Calculated properties

[DFT-r2SCAN] Sr4Au2O (strontium gold oxide) [I4/mmm]: imaginary dielectric function ε_2 (interband only) at 0.5 eV = 37, imaginary dielectric function ε_2 (interband only) at 0.75 eV = 23, imaginary dielectric function ε_2 (interband only) at 1 eV = 21, imaginary dielectric function ε_2 (interband only) at 1.25 eV = 25, imaginary dielectric function ε_2 (interband only) at 1.5 eV = 12, imaginary dielectric function ε_2 (interband only) at 2 eV = 4.7
[DFT-r2SCAN] BaIn3Ge2 (barium indium germanide) [C2/m]: imaginary dielectric function ε_2 (interband only) at 3 eV = 19, imaginary dielectric function ε_2 (interband only) at 5 eV = 4.6
[DFT-r2SCAN] Sr2Ag2Zn15 [R-3m]: imaginary dielectric function ε_2 (interband only) at 0.5 eV = 105, imaginary dielectric function ε_2 (interband only) at 0.75 eV = 78, imaginary dielectric function ε_2 (interband only) at 1 eV = 55, imaginary dielectric function ε_2 (interband only) at 1.25 eV = 37, imaginary dielectric function ε_2 (interband only) at 1.5 eV = 29, imaginary dielectric function ε_2 (interband only) at 2 eV = 22
[r²SCAN+rVV10] Y4AsTe2S [P2/m]: imaginary dielectric function ε_2 (interband only) at 3 eV = 4.5, imaginary dielectric function ε_2 (interband only) at 5 eV = 8.9
[DFT-r2SCAN] Ni6Zn5Al [P2/m]: imaginary dielectric function ε_2 (interband only) at 3 eV = 6.3, imaginary dielectric function ε_2 (interband only) at 5 eV = 7.2
[DFT-r2SCAN] Mg2Co5AlB2 (magnesium cobalt aluminum boride) [P4/mbm]: imaginary dielectric function ε_2 (interband only) at 3 eV = 9.5, imaginary dielectric function ε_2 (interband only) at 5 eV = 8.1
[r²SCAN+rVV10] La-Co-Rh compound La6Co2Rh [P-31m]: imaginary dielectric function ε_2 (interband only) at 0.5 eV = 42, imaginary dielectric function ε_2 (interband only) at 0.75 eV = 33, imaginary dielectric function ε_2 (interband only) at 1 eV = 38, imaginary dielectric function ε_2 (interband only) at 1.25 eV = 35, imaginary dielectric function ε_2 (interband only) at 1.5 eV = 25, imaginary dielectric function ε_2 (interband only) at 2 eV = 16
[DFT-r2SCAN] Hf-Zr-Sn compound HfZr2Sn [P4/mmm]: imaginary dielectric function ε_2 (interband only) at 0.5 eV = 70, imaginary dielectric function ε_2 (interband only) at 0.75 eV = 55, imaginary dielectric function ε_2 (interband only) at 1 eV = 43, imaginary dielectric function ε_2 (interband only) at 1.25 eV = 38, imaginary dielectric function ε_2 (interband only) at 1.5 eV = 29, imaginary dielectric function ε_2 (interband only) at 2 eV = 12
[r²SCAN+rVV10] GaSnS3 (gallium tin sulfide) [P21]: imaginary dielectric function ε_2 (interband only) at 3 eV = 5.8, imaginary dielectric function ε_2 (interband only) at 5 eV = 9.1
[DFT-r2SCAN] Pt3B (platinum boride) [P6322]: imaginary dielectric function ε_2 (interband only) at 0.5 eV = 63, imaginary dielectric function ε_2 (interband only) at 0.75 eV = 74, imaginary dielectric function ε_2 (interband only) at 1 eV = 39, imaginary dielectric function ε_2 (interband only) at 1.25 eV = 28, imaginary dielectric function ε_2 (interband only) at 1.5 eV = 24, imaginary dielectric function ε_2 (interband only) at 2 eV = 17
[DFT-r2SCAN] SrPt4B4 [I4/m]: imaginary dielectric function ε_2 (interband only) at 3 eV = 13, imaginary dielectric function ε_2 (interband only) at 5 eV = 6.1
[DFT-r2SCAN] Sr2LaMg9 [R-3m]: imaginary dielectric function ε_2 (interband only) at 0.5 eV = 105, imaginary dielectric function ε_2 (interband only) at 0.75 eV = 57, imaginary dielectric function ε_2 (interband only) at 1 eV = 41, imaginary dielectric function ε_2 (interband only) at 1.25 eV = 25, imaginary dielectric function ε_2 (interband only) at 1.5 eV = 16, imaginary dielectric function ε_2 (interband only) at 2 eV = 10
[DFT-r2SCAN] Ti-Co-In compound TiCoIn [Cmcm]: imaginary dielectric function ε_2 (interband only) at 0.5 eV = 62, imaginary dielectric function ε_2 (interband only) at 0.75 eV = 46, imaginary dielectric function ε_2 (interband only) at 1 eV = 33, imaginary dielectric function ε_2 (interband only) at 1.25 eV = 27, imaginary dielectric function ε_2 (interband only) at 1.5 eV = 24, imaginary dielectric function ε_2 (interband only) at 2 eV = 32
[DFT-r2SCAN] Sc-Ni-Pt compound Sc2NiPt2 [Immm]: imaginary dielectric function ε_2 (interband only) at 0.5 eV = 52, imaginary dielectric function ε_2 (interband only) at 0.75 eV = 29, imaginary dielectric function ε_2 (interband only) at 1 eV = 24, imaginary dielectric function ε_2 (interband only) at 1.25 eV = 31, imaginary dielectric function ε_2 (interband only) at 1.5 eV = 28, imaginary dielectric function ε_2 (interband only) at 2 eV = 21
[DFT-r2SCAN] CaZrZn2 [P4/mmm]: imaginary dielectric function ε_2 (interband only) at 0.5 eV = 18, imaginary dielectric function ε_2 (interband only) at 0.75 eV = 27, imaginary dielectric function ε_2 (interband only) at 1 eV = 25, imaginary dielectric function ε_2 (interband only) at 1.25 eV = 19, imaginary dielectric function ε_2 (interband only) at 1.5 eV = 21, imaginary dielectric function ε_2 (interband only) at 2 eV = 22
[DFT-r2SCAN] HfGe (hafnium germanide) [Fm-3m]: imaginary dielectric function ε_2 (interband only) at 3 eV = 15, imaginary dielectric function ε_2 (interband only) at 5 eV = 16
[DFT-r2SCAN] Ca-Ta-Sn compound CaTa6Sn6 [P6/mmm]: imaginary dielectric function ε_2 (interband only) at 3 eV = 14, imaginary dielectric function ε_2 (interband only) at 5 eV = 13
[DFT-r2SCAN] ErRh3Si2 (erbium rhodium silicide) [P6/mmm]: imaginary dielectric function ε_2 (interband only) at 0.5 eV = 40, imaginary dielectric function ε_2 (interband only) at 0.75 eV = 42, imaginary dielectric function ε_2 (interband only) at 1 eV = 34, imaginary dielectric function ε_2 (interband only) at 1.25 eV = 21, imaginary dielectric function ε_2 (interband only) at 1.5 eV = 18, imaginary dielectric function ε_2 (interband only) at 2 eV = 16
[DFT-r2SCAN] Ti-Pt-Zn compound TiPt4Zn3 [Pmma]: imaginary dielectric function ε_2 (interband only) at 3 eV = 18, imaginary dielectric function ε_2 (interband only) at 5 eV = 8.2
[r²SCAN+rVV10] Y4SbAsSe2 [P2/m]: imaginary dielectric function ε_2 (interband only) at 3 eV = 7.3, imaginary dielectric function ε_2 (interband only) at 5 eV = 7.9
[DFT-r2SCAN] La-Pd-Pt compound La5Pd2Pt5 [C2/m]: imaginary dielectric function ε_2 (interband only) at 0.5 eV = 79, imaginary dielectric function ε_2 (interband only) at 0.75 eV = 41, imaginary dielectric function ε_2 (interband only) at 1 eV = 23, imaginary dielectric function ε_2 (interband only) at 1.25 eV = 17, imaginary dielectric function ε_2 (interband only) at 1.5 eV = 14, imaginary dielectric function ε_2 (interband only) at 2 eV = 15
[DFT-r2SCAN] Zr2Ru5ZnB2 [P4/mbm]: imaginary dielectric function ε_2 (interband only) at 0.5 eV = 58, imaginary dielectric function ε_2 (interband only) at 0.75 eV = 36, imaginary dielectric function ε_2 (interband only) at 1 eV = 33, imaginary dielectric function ε_2 (interband only) at 1.25 eV = 30, imaginary dielectric function ε_2 (interband only) at 1.5 eV = 24, imaginary dielectric function ε_2 (interband only) at 2 eV = 19
[DFT-r2SCAN] Zr-Fe-Ir compound Zr3Fe2Ir [P4/mmm]: imaginary dielectric function ε_2 (interband only) at 0.5 eV = 49, imaginary dielectric function ε_2 (interband only) at 0.75 eV = 41, imaginary dielectric function ε_2 (interband only) at 1 eV = 35, imaginary dielectric function ε_2 (interband only) at 1.25 eV = 31, imaginary dielectric function ε_2 (interband only) at 1.5 eV = 29, imaginary dielectric function ε_2 (interband only) at 2 eV = 21
[DFT-r2SCAN] MnP-type PtSi: imaginary dielectric function ε_2 (interband only) at 3 eV = 18, imaginary dielectric function ε_2 (interband only) at 5 eV = 12
[DFT-r2SCAN] Hf4GeC2As [P-6m2]: imaginary dielectric function ε_2 (interband only) at 3 eV = 11, imaginary dielectric function ε_2 (interband only) at 5 eV = 9.1
[DFT-r2SCAN] Ta2Co3P (tantalum cobalt phosphide) [P63/mmc]: imaginary dielectric function ε_2 (interband only) at 3 eV = 20, imaginary dielectric function ε_2 (interband only) at 5 eV = 12
[DFT-r2SCAN] Y-Mg-Pd-In compound YMgPd2In4 [Amm2]: imaginary dielectric function ε_2 (interband only) at 3 eV = 13, imaginary dielectric function ε_2 (interband only) at 5 eV = 5.0
[DFT-r2SCAN] UPuN2 (uranium plutonium nitride) [R-3m]: imaginary dielectric function ε_2 (interband only) at 0.5 eV = 19, imaginary dielectric function ε_2 (interband only) at 0.75 eV = 23, imaginary dielectric function ε_2 (interband only) at 1 eV = 15, imaginary dielectric function ε_2 (interband only) at 1.25 eV = 19, imaginary dielectric function ε_2 (interband only) at 1.5 eV = 28, imaginary dielectric function ε_2 (interband only) at 2 eV = 13
[DFT-r2SCAN] Ca-Ag-Ga compound Ca3AgGa3 [C2/m]: imaginary dielectric function ε_2 (interband only) at 0.5 eV = 64, imaginary dielectric function ε_2 (interband only) at 0.75 eV = 37, imaginary dielectric function ε_2 (interband only) at 1 eV = 25, imaginary dielectric function ε_2 (interband only) at 1.25 eV = 21, imaginary dielectric function ε_2 (interband only) at 1.5 eV = 21, imaginary dielectric function ε_2 (interband only) at 2 eV = 14
[DFT-r2SCAN] MgZr2Ag [P4mm]: imaginary dielectric function ε_2 (interband only) at 0.5 eV = 35, imaginary dielectric function ε_2 (interband only) at 0.75 eV = 36, imaginary dielectric function ε_2 (interband only) at 1 eV = 38, imaginary dielectric function ε_2 (interband only) at 1.25 eV = 35, imaginary dielectric function ε_2 (interband only) at 1.5 eV = 32, imaginary dielectric function ε_2 (interband only) at 2 eV = 23
[DFT-r2SCAN] Sr-Zn-Ga compound SrZnGa3 [I-4m2]: imaginary dielectric function ε_2 (interband only) at 3 eV = 18, imaginary dielectric function ε_2 (interband only) at 5 eV = 5.3
[DFT-r2SCAN] Mg-Zr-Rh compound Mg2ZrRh3 [P-3m1]: imaginary dielectric function ε_2 (interband only) at 3 eV = 12, imaginary dielectric function ε_2 (interband only) at 5 eV = 8.9